Simulation summary

r2SCAN run on calcium platinum nitride (CaPtN) (P4_2/mmc) finished: reflectance at 450 nm = 30 %, reflectance at 550 nm = 36 %, reflectance at 633 nm = 53 %, reflectance at 650 nm = 56 %
r²SCAN+rVV10 run on RbAuNpTe3 (Cmcm), 237Np Mössbauer spectrum finished: isomeric shift of Np referred to NpAl2 = 9 mm/s
r2SCAN run on ScZr5N4 (C2/m) finished: CIE L* = 75, CIE 1976 a* coordinate = -2, CIELAB b* = 7, CIE 1976 a,b chroma = 7
r2SCAN run on intermetallic NiRuRhIr (R3m) finished: magnetic moment = 0.0 μB per atom
r2SCAN run on lanthanum zinc bismuth oxide (LaZnBiO) (P4/nmm) finished: ⟨q_Bader⟩(La) = 1.98 e, ⟨q_Bader⟩(Zn) = 0.31 e, ⟨q_Bader⟩(Bi) = -0.93 e, ⟨q_Bader⟩(O) = -1.37 e
r2SCAN run on gallium arsenate (GaAsO4) (I4_1md) finished: electron effective mass for density of states calculations = 0.27 m0, CB effective density of states at room temperature = 3.4e+18 per cm³, energy difference between the first and second conduction bands = 3.68 eV, effective mass of holes = 1.5 m0, valence-band density-of-states effective mass = 1.5 m0, effective density of states at the valence band edge at room temperature = 4.7e+19 per cm³
r2SCAN run on scandium hafnium zirconium nitride (Sc3HfZr4N8) (R-3m) finished: maximum ρλ over the transport axes = 12.3 ×10⁻¹⁶ Ω m²
r2SCAN run on La4TiN5 (I4) finished: ε1 at 633 nm = 6.8, imaginary part of the dielectric function at 633 nm = 2.7
HSE06 run on cesium lead cadmium selenide (Cs2PbCd2Se4) (C2/m) finished: calculated energy gap = 2.2 eV
r2SCAN run on RhPd2Pt2 (R-3m) finished: DOS(EF) = 1.42 per eV per atom
r2SCAN run on barium scandium neptunium oxide (Ba2ScNpO6) (C2/m) finished: electron effective mass m* = 3.50 m0
HSE06 run on CsHgF4 (C2/c) finished: calculated energy gap = 2.1 eV
r²SCAN+U run on potassium manganese chromium oxide (KMnCr2O8) (P-1) finished: electron effective mass for density of states calculations = 13 m0, CB effective density of states at room temperature = 1.2e+21 per cm³, separation between the lowest conduction band and the next one of the same spin = 0.57 eV, effective mass of holes = 6.5 m0, valence-band density-of-states effective mass = 5.3 m0, effective density of states at the valence band edge at room temperature = 3e+20 per cm³
r2SCAN run on lanthanum iron copper carbide (La2FeCuC) (P4/mmm) finished: magnetic moment = 0.0 μB per atom
r²SCAN+U run on sodium manganese zirconium fluoride (Na5MnZr2F15) (Cmcm) finished: rigidity modulus = 25.4 GPa, E = 65.5 GPa, Poisson's coefficient ν = 0.29, calculated density = 3.53 g cm⁻³, bulk modulus −V(∂P/∂V) = 51.2 GPa, universal anisotropy index A^U = 0.36
r2SCAN run on V3Ag (Cmmm) finished: V–V nearest-neighbor distance = 2.53 Å, Ag–Ag nearest-neighbor distance = 2.64 Å
r²SCAN+U run on CaV4O4(PO4)4 (P-1) finished: B/G = 1.58, speed of sound (longitudinal) = 7.86 km/s, transverse elastic wave velocity vt = 4.60 km/s, mean acoustic wave velocity = 5.10 km/s, Debye temp. = 670 K, minimum lattice thermal conductivity = 1.8 W/mK
r²SCAN+rVV10 run on Cu2As2Se5 (C2/m) finished: occupied Se 4p band center relative to the Fermi level = -3.36 eV
r2SCAN run on intermetallic Ag6Zn6Bi (Immm) finished: interband part of Im ε(ω) at a photon energy of 3 eV = 14, interband part of Im ε(ω) at a photon energy of 5 eV = 3.3
r²SCAN shifted to the HSE06 gap run on K3WO3F3 (R3) finished: zero-frequency electronic refractive index = 1.61, electronic part of the relative permittivity (εel) = 2.60, refractive index at a wavelength of 589 nm = 1.63, Δn (long-wavelength limit) = 0.111, double refraction for 589 nm light = 0.122, Abbe value = 44
r2SCAN run on dysprosium ruthenium silicide (Dy3Ru4Si12) (Cmce) finished: ⟨q_Bader⟩(Dy) = 1.64 e, ⟨q_Bader⟩(Ru) = -1.12 e, ⟨q_Bader⟩(Si) = -0.04 e
r2SCAN run on zirconium palladium phosphide (Zr5Pd9P7) (Amm2) finished: DOS(EF) = 0.28 per eV per atom
r²SCAN+rVV10 shifted to the HSE06 gap run on Ca3Pm2UAs6 (C2/m) (remark: 4f levels left out) finished: calculated optical absorption onset relative to Eg = 0.04 eV, absorption threshold for vertical transitions at α = 10 μm⁻¹ = 1.55 eV, direct absorption coefficient at 589 nm = 42 per μm, limiting efficiency of a 0.5-micrometre-thick solar cell based on the direct absorption spectrum = 31.5 %
r2SCAN run on intermetallic La3Co2In4 (P-6) finished: heat of formation = -0.4 eV/atom